wurtzite Zn0.67Mg0.33O(0001) capacitor with short-circuited Ta(110) electrodes, 8 cation planes thick, ordered alloy with zigzag chains of the rarer cation, bcc Ta strained to fit the film, single domain, at the interface that the polarization points toward | r2SCAN+rVV10 (remark: not checked against measurements; an interface reacted; the film reconstructed here) | areal number density of film Mg to electrode Ta contacts 8.6 per nm² | shortest Mg(film)–Ta(electrode) distance 3.12 angstrom | mean interfacial bond length between film Mg and electrode Ta 3.49 angstrom